{"compound": "Pb₃Se₄", "space_group": "Pm3̄m", "method": "r2SCAN+rVV10", "V/N [Å^3/atom]": 29.5}
{"compound": "Cr2InAs3", "space_group": "P3", "method": "r2SCAN+rVV10", "enthalpy of formation [eV per atom]": -0.19}